rhombohedral praseodymium silver telluride PrAg3Te3 in R-3 by a fit to the RPA's screening (on r2SCAN's bands) → screening wavenumber 1.21 Å⁻¹
orthorhombic NiTbGe<sub>2</sub>(001) surface in Cmcm, NSP calculation by PBEsol → surface energy 1.2 J m-2
orthorhombic TiGeO<sub>4</sub>(010) surface in Cmmm by r²SCAN → surface energy 0.8 J m-2
cubic TiHf<sub>3</sub>Ba<sub>4</sub>O<sub>12</sub> in Im-3m by r2SCAN+rVV10 → density ρ 7.86 g/cm^3, energy relative to competing phases 9 meV atom⁻¹, cohesive energy of the solid 7.06 eV/atom
LaCrO3 in R-3c by r²SCAN → calculated E<sub>g</sub>^dir 2.49 eV [measured: LaCrO3 (orthorhombic, Pnma): optical gap 3.4 eV (optical measurement)]
triclinic Bi<sub>3</sub>SbO<sub>7</sub> in P-1 by r2SCAN, at 0 K, by one route → spontaneous polarisation 0 μC cm⁻²
AgHg2GaSe4 in I-42m by r²SCAN → mean atomic volume 27 Å³/atom
monoclinic Sr<sub>3</sub>Zr<sub>4</sub>GeAs<sub>8</sub>O<sub>32</sub> in Cm by r2SCANh → density ρ 4.08 g/cm^3, energy relative to competing phases 61 meV atom⁻¹
Cu3VSe4 in P-43m by PBEsol → formation energy -0.5 eV/atom
tetragonal dysprosium platinum germanide DyPt2Ge2 in I4/mmm by r²SCAN → density ρ 12.56 g/cm^3, energy relative to competing phases 89 meV atom⁻¹, total DOS at the Fermi energy 0.46 per eV per atom
tetragonal HgAs<sub>2</sub>(211) surface in I4<sub>1</sub>22 by r2SCAN+D4 → surface energy 0.4 J m-2
rhombohedral BiYTe<sub>3</sub> in R-3m by r2SCAN+rVV10 → density ρ 6.46 g/cm^3, energy relative to competing phases 41 meV atom⁻¹, cohesive energy of the solid 3.82 eV/atom [measured: BiYTe3 (Bi2Te2S type, R-3m): density 6.78 g/cm³ (directly measured density)]